{"formula": "amorphous SiO2 with 4.1 OH/nm²", "case": "reaction O-[C5H15N2Si]* + HfCl4 → O-HfCl3* + [C5H15N2Si]Cl at a full inhibitor layer of tris(dimethylamino)(methyl)silane (bound by SiMe(NMe2)3 + H* → SiC5H15N2* + C2H7N; 1.4 per nm²), in-plane cell area 1.45 nm²", "xc": "rev-vdW-DF2//r2SCAN+rVV10", "remark": "not checked against measurements; one patch of a glass that a learned potential made; other bonds change too; the slab has a lower form", "reaction energy to the adsorbed products, relative to the separated reactants [eV]": -0.75, "overall reaction energy, separated reactants to separated products [eV]": -0.15}
{"formula": "Sb_3 on Si(111) terminated with 1 ML CH3, counted as one CH3 per top Si atom", "case": "without surface reaction", "xc": "rev-vdW-DF2", "remark": "the same calculation in r2SCAN+rVV10 missed its lab check; may include a change of the surface itself", "energy of the heaped or upright form less the flat-lying form [eV]": 0.08}
{"formula": "reaction cod* + O* → cyclo[CCH2CH2CHCHCH2CH2CH]* + OH* on Ir(111)", "case": "cod: 1,5-cyclooctadiene", "xc": "harmonic transition-state theory on RPBE//rev-vdW-DF2", "log10 of the forward rate coefficient in s⁻¹ per surface site at 200 °C, for unit coverages of the reactants": 3.6, "log10 of the forward rate coefficient in s⁻¹ per surface site at 300 °C, for unit coverages of the reactants": 5.2, "log10 of the forward rate coefficient in s⁻¹ per surface site at 400 °C, for unit coverages of the reactants": 6.4, "log₁₀(k_−1/s⁻¹), reverse step, per site with θ = 1 for each reacting adsorbate, T = 300 °C": 3.7}
{"formula": "the aqueous cleavage of the B-F bond of [B(OH)2F-F]⁻ by acid hydrolysis with H3O⁺", "case": "3 further explicit waters, etchant at 1 mol/L, dissociative path", "xc": "PBE0-D3(BJ)/SMD//B3LYP-D4", "remark": "this method missed its lab check; the change with temperature is unreliable", "base-10 logarithm of the per-bond Eyring rate in s⁻¹ at 80 °C and an etchant concentration of 1 mol L⁻¹": 4.9, "base-10 logarithm of the per-bond Eyring rate in s⁻¹ at 160 °C and an etchant concentration of 1 mol L⁻¹": 4.6}
{"formula": "C", "sg": "Fd-3m, No. 227", "case": "lattice C atom given an initial recoil energy, PKA coordinated by 4 C, 184-atom supercell, 0 K, recoil direction [0.69 1 -0.38], 54° from the direction to a bonded neighbor, impact parameter 0.8 Å with the C atom 4.3 Å ahead", "xc": "r2SCAN molecular dynamics", "greatest distance of the primary recoil atom from its original site for an initial kinetic energy of 42.8 eV [Å]": 3.38, "greatest distance of the primary recoil atom from its original site for an initial kinetic energy of 46.9 eV [Å]": 4.03, "greatest distance of the primary recoil atom from its original site for an initial kinetic energy of 51.4 eV [Å]": 4.28}
{"formula": "amorphous indium-gallium oxide (1:5 In:Ga)", "case": "O atom (bonded to 3 Ga; 2.64 Å from the defect) at an O vacancy (charge +2; the missing O was bonded to 3 Ga; nearest metals Ga at 2.0 Å, Ga at 2.2 Å, Ga at 2.3 Å, Ga at 3.2 Å and Ga at 3.9 Å)", "xc": "LAK on r2SCAN geometries", "remark": "such values missed their lab check; a learned potential made the glass", "¹⁷O NMR quadrupolar coupling parameter C_Q [MHz]": 6.00}
{"formula": "3C-SiC", "sg": "F-43m, No. 216", "case": "V_Si-V_C associate, polytype 3C, defect charge -1, total spin 1/2, point group close to Cs", "xc": "HSE", "total spin-up minus spin-down population of the C atoms [electrons]": 0.96, "total spin-up minus spin-down population of the Si atoms [electrons]": 0.04}
{"formula": "amorphous In-Ga-Zn oxide (In:Ga:Zn = 4:2:3)", "case": "In atom (bonded to 5 O at 2.07 to 2.37 Å), defect-free, quenched sample 4", "xc": "r2SCAN with semicore states", "remark": "such values missed their lab check, which had only other elements; a learned potential made the glass", "C_Q(¹¹⁵In) [MHz]": -137}
{"formula": "SiO2 on the polar faces of 4H-SiC", "case": "C atom (bonded to 4 Si at 1.85 to 1.90 Å; 3.2 Å from the defect's centre; 1.4 Å into the 4H-SiC from the interface at the Si face (0001) of 4H-SiC) at Si on C's site (charge 0; 1.1 Å into the 4H-SiC from the interface at the Si face (0001) of 4H-SiC) in a stack", "xc": "HSE06 ΔSCF", "remark": "atoms' shifts narrowly missed their lab check; one small model of the interface", "C 1s core-level shift relative to the mean binding energy inside defect-free 4H-SiC [eV]": -0.07}
{"formula": "[1-100]-tilt symmetric grain boundary on (11-26) in hcp-Ti", "xc": "r²SCAN", "remark": "a lower structure may exist", "smallest distance between two Ti atoms [Å]": 2.58}
{"formula": "transformation of Zr(OH)3(OSi(OH)3) into Zr(OH)3(OOH) and Si(OH)4 by reaction with H2O2 under aqueous conditions", "case": "1 molar in pure water, molecules treated as undissociated, explicit solvent omitted", "xc": "PBE0-D3(BJ)/SMD//B3LYP-D4", "remark": "checked against only a few measurements", "ΔG of reaction (25 °C) [kJ/mol]": 12.4}
{"formula": "Hf on W's site beside an adatom of H in free-standing monolayer 2H-WSe2", "xc": "dielectric-dependent range-separated hybrid r2SCAN", "remark": "a charge is only barely stable", "stable charge state at midgap Fermi level [e]": -1, "highest stable charge state [e]": 1, "lower end of the range of stable charges [e]": -1}
{"formula": "perovskite-type BaTiO3 in which hafnium replaces 6 of the titanium atoms in 8 formula units", "case": "one quasi-random cell, stress-free, space group Pmc21, pseudocubic axes a ≤ b ≤ c, single domain at 0 K and fixed strain", "xc": "DFT-LDA", "remark": "the same calculation in r2SCAN+rVV10 missed its lab check; the cell is polar, so this may be a frozen ferroelectric's response; its symmetry isn't settled", "orientationally averaged static dielectric constant": 58.5, "static relative permittivity along the a axis": 69.6, "static dielectric tensor component εbb": 69.7, "total (ionic + electronic) dielectric constant in the c direction": 36.2}
{"formula": "Si0.5Ge0.5(100)-p(2×2) (clean, buckled dimers)", "case": "one impact of a neutral 25 eV Ar atom, incident along the normal, aimed at a point 0.1 Å from the highest Si atom, on a line that passes 0.10 Å from Si 0.9 Å below the top and 1.97 Å from Ge 3.1 Å below the top, slab at 0 K, depths below the host's highest atom, negative above it", "xc": "r2SCAN molecular dynamics", "remark": "one trajectory, not a mean", "instantaneous projectile kinetic energy (t = 1.2 fs) [eV]": 25.02, "instantaneous projectile kinetic energy (t = 7.1 fs) [eV]": 24.93, "instantaneous projectile kinetic energy (t = 13 fs) [eV]": 24.39, "instantaneous projectile kinetic energy (t = 19.1 fs) [eV]": 22.18, "instantaneous projectile kinetic energy (t = 26 fs) [eV]": 10.02, "instantaneous projectile kinetic energy (t = 27.5 fs) [eV]": 6.28}
{"formula": "amorphous InGaZnO4 (cooled at 270 K/ps)", "case": "H atom (of a hydroxyl; nearest O at 0.964 and 2.29 Å; its O has Ga at 2.06 Å (which has 5 O), Zn at 2.14 Å (5 O), In at 2.17 Å (6 O)) at interstitial H (charge +1; as a hydroxyl; nearest metals Ga at 2.3 Å, In at 2.5 Å, Ga at 2.5 Å, Zn at 2.6 Å and Ga at 2.7 Å)", "xc": "r²SCAN", "remark": "such values missed their lab check, which had only other elements; a learned potential made the glass", "²H QCC (C_Q) [MHz]": 0.306, "electric-field-gradient (EFG) asymmetry η": 0.05}
{"formula": "Σ25 (534)[11-2] symmetric tilt grain boundary in CsCl-type RuAl", "xc": "RPBE", "remark": "not checked against measurements", "work of separation of the interface [J/m^2]": 3.64}
{"formula": "Pd", "sg": "Fm-3m, No. 225", "case": "In solute atom at the (111) surface, surface: vicinal (332) (unreconstructed), step: B (close-packed, triangular microfacet), terrace width: 12.7 Å, line density: 1 In/8.2 Å of step, site: substitutional In_Pd in the step edge", "xc": "GGA-PBEsol", "remark": "converged only to about 0.04 eV", "work function change relative to the clean surface [eV]": -0.08}
{"formula": "adsorption layer of CH3 on the (10-11) facet of epsilon-phase TaN with nitrogen termination", "case": "slab cell with a surface area of 1.12 nm²", "xc": "rev-vdW-DF2", "remark": "not checked against measurements; a forced packing, past saturation", "ΔE_ads per adsorbate (mean, 11.6 nm^-2, negative = exothermic) [eV]": -1.85, "ΔE_ads per adsorbate (mean, 12.5 nm^-2, negative = exothermic) [eV]": -1.62, "ΔE_ads per adsorbate (mean, 13.4 nm^-2, negative = exothermic) [eV]": -1.36}
{"formula": "amorphous Ga-Zn oxide (Ga:Zn = 5:1)", "case": "H atom (no metal; nearest O at 2.62 and 2.70 Å; H at 0.746 Å) at an O vacancy holding two H (charge +1; as H2; the missing O was bonded to 3 Ga; nearest metals Ga at 1.7 Å, Ga at 2.6 Å, Ga at 2.8 Å, Ga at 2.9 Å and Ga at 3.4 Å)", "xc": "r²SCAN", "remark": "a learned potential made the glass; this form is never the stable one in HSE06", "integrated s spin density within the atom's PAW sphere [electrons]": 0.003}
{"formula": "one H substituting for O in amorphous In-Ga-Zn oxide (In:Ga:Zn = 2:3:1)", "case": "average, 4 sites, each with 2 In + 2 Ga around it", "xc": "HSE", "remark": "a learned potential made the glass; not checked against measurements; the RPA puts such levels lower in energy; some of its traps are shallow in r2SCAN, and may ionise in a larger cell", "transition level (+1/−1) below Ec [eV]": -0.58, "CTL (+1/-1) depth from the CBM, including any downhill hop at each charge [eV]": -0.68}
{"formula": "P2O5-SiO2 glass with an atomic ratio Si:P of 8:1 (model composition Si32P4O74)", "case": "reaction P=O + HF → P(F)-OH of one molecule with one P=O bond, one typical 1.45 Å bond, attacked P center with r_P–O = 1.45/1.57/1.57/1.58 Å, O of P=O coordinated by 1 P", "xc": "r2SCAN+rVV10", "remark": "this method missed its lab check on reaction energies; the glass is a bond-switching model", "E(product) − E(empty glass) − E(free molecule) [eV]": 0.00}
{"formula": "aqueous-phase Si–H hydrolysis of SiHF2-H by H2O", "case": "+3 explicit H2O, pure H2O, associative", "xc": "DLPNO-CCSD(T)/CBS//B3LYP-D4 plus ωB97M-V/SMD solvation", "remark": "this method missed its lab check", "Gibbs energy of activation at 25 °C taken as the largest increase from the reactants or any preceding minimum [kJ/mol]": 76.0, "base-10 logarithm of the per-bond Eyring rate (s⁻¹) in neat water at 25 °C": -0.5}
{"formula": "single Rh adatom on the fcc Rh (210) surface", "case": "ideal unreconstructed surface, larger cell, N_sites = 180", "xc": "RPBE", "remark": "the same calculation in r2SCAN missed its lab check; this ideal face wouldn't be stable in equilibrium", "activation energy for migration along [001] [eV]": 1.22, "hopping barrier across [001] [eV]": 1.22}
{"formula": "SiGe (F-43m) with Ga on 0.926% of the Si sites (2.2×10²⁰ cm⁻³)", "case": "ordered alloy, periodic array of neutral dopants, at the undoped r2SCAN lattice, no spin-orbit coupling", "xc": "LAK on r2SCAN geometries", "remark": "the same calculation in HSE06 missed its lab check", "plasma effective mass of holes (undoped host, rigid bands, same carrier density) [m_0]": 0.304, "unscreened ħω_p (undoped host, rigid bands, same hole concentration) [eV]": 0.991}
{"formula": "clean W(110)", "case": "reaction HfCl4 → HfCl3* + Cl* at a full inhibitor layer of 2,2,6,6-tetramethyl-3,5-heptanedione (enol) (bound by Hthd → C11H19O2* + ½ H2; 1.3 per nm²), in-plane cell area 1.48 nm²", "xc": "optB88-vdW//r2SCAN+rVV10", "remark": "not checked against measurements", "reaction energy to the adsorbed products, relative to the separated reactants [eV]": -1.08}
{"formula": "metal-ferroelectric-metal stack of (001)-oriented P4mm PbTiO3 and Pt(001) electrodes at zero bias", "case": "17 cation planes thick, ending in PbO, fcc Pt strained to fit the film, abrupt single-domain model, with Ca in place of all the outermost cations at its top interface, polarized away from the top interface", "xc": "LDA on r2SCAN+rVV10 geometries", "remark": "not checked against measurements", "Φn(top interface) − Φn(stoichiometric top interface) [eV]": 0.15}
{"formula": "HfO2 in the monoclinic P21/c structure, cation sublattice 12.5% occupied by V and 3.12% vacant to compensate the dopant charge", "case": "no applied stress, one SQS realization with cell contents Hf27V4O64", "xc": "DFT-LDA", "remark": "not checked against measurements", "ΔE relative to the polar Pca2_1 phase [meV per formula unit]": -54.9}
{"formula": "amorphous In-Ga-Zn-O (In:Ga:Zn = 3:2:1)", "case": "O atom (neighbours In at 2.11 Å (which has 5 O), In at 2.11 Å (4 O), In at 2.16 Å (6 O); 2.92 Å from the defect) at an O vacancy (charge +1; the missing O was bonded to 2 In and 1 Ga; nearest metals In at 1.8 Å, In at 2.1 Å, Ga at 2.3 Å, In at 3.0 Å and Ga at 3.4 Å)", "xc": "r²SCAN", "remark": "a learned potential made the glass; it may ionize in a larger cell; this form is never the stable one in HSE06", "integrated s spin density within the atom's PAW sphere [electrons]": 0.005, "atomic p spin population (PAW sphere) [electrons]": 0.064}
{"formula": "wurtzite GaN", "sg": "P63mc, No. 186", "case": "V_Ga-Mn_Ga associate, net magnetization 5 μB (q = 0), 4 μB (q = -1)", "xc": "r²SCAN", "remark": "the spin is unsure; a lower electronic state was found; such values missed their lab check", "structural relaxation energy of the q = 0 state from the atomic positions of the q = -1 state [eV]": 0.37, "Huang–Rhys factor for lattice relaxation after the charge-state change -1 → 0, evaluated in charge state 0": 9.3, "effective phonon frequency ħΩ for charge state 0 in the 0/-1 configuration coordinate diagram [meV]": 29, "structural relaxation energy of the q = -1 state from the atomic positions of the q = 0 state [eV]": 0.37, "Huang–Rhys factor for lattice relaxation after the charge-state change 0 → -1, evaluated in charge state -1": 8.0, "effective phonon frequency ħΩ for charge state -1 in the 0/-1 configuration coordinate diagram [meV]": 35}
{"formula": "LaIr2", "sg": "Fd-3m, No. 227", "case": "r2SCAN-optimized geometry", "xc": "HSE", "ρ₀λ figure of merit in the constant-mean-free-path approximation [×10⁻¹⁶ Ω m²]": 30.7}
{"formula": "solid Cu(C9H27Si4)(C5H8N2) (C9H27Si4 has SMILES C[Si](C)(C)[Si-]([Si](C)(C)C)[Si](C)(C)C, C5H8N2 has SMILES Cn1[c-][n+](C)cc1)", "case": "molecular crystal, space group C2/c, 4 formula units per primitive cell", "xc": "r2SCAN+rVV10//rev-vdW-DF2", "remark": "the same calculation in rev-vdW-DF2 missed its lab check on differences between like compounds", "static energy of sublimation ΔE_sub, phonons and molecular vibrations excluded [kJ/mol]": 142.8, "Δ_subH at 298 K (approximated by static Δ_subE − 2RT) [kJ/mol]": 137.9}
{"formula": "initially bare Cu(100), after adsorbing 1.0 Br per nm²", "case": "1.01 nm² cell", "xc": "r2SCAN+rVV10", "remark": "from a provisional projection", "mean Br-Cu ICOHP for added bromine bonded to 4 Cu [eV]": -0.90, "mean Br-Cu bond order (ICOBI) for added Br bonded to 4 Cu": 0.13}